{"formula": "Mn3Cd3Se4Te2", "sg": "P3m1, no. 156", "case": "keeping the Mg3Mn3Se4Te2 lattice", "xc": "r2SCAN+rVV10", "net moment [μB/atom]": 1.2}
{"formula": "Cr4Te5Se3", "sg": "R3, no. 146", "xc": "r²SCAN", "net moment [μB/atom]": 0.9}
{"formula": "CaMnF6", "sg": "R-3", "case": "-4.5% uniaxial strain along [0001], other dimensions held", "xc": "optB86b-vdW+U", "net moment [μB/atom]": 0.4}
{"formula": "Ta5Fe", "sg": "P4/mmm", "xc": "MS2", "net moment [μB/atom]": 0.1}
{"formula": "Al4FeCr3", "sg": "P4/mmm, no. 123", "xc": "LDA (VWN)", "remark": "not the ground state", "net moment [μB/atom]": 1.0}
{"formula": "BiTiTe2", "sg": "P-6m2, no. 187", "xc": "AM05+SOC", "net moment [μB/atom]": 0.1}
{"formula": "B19 AuTi martensite", "case": "-3% isotropic strain within the (100) plane", "xc": "TPSS", "net moment [μB/atom]": 0.4}
{"formula": "InMn", "sg": "P6/mmm, no. 191", "xc": "PBEsol+SOC", "net moment [μB/atom]": 1.6}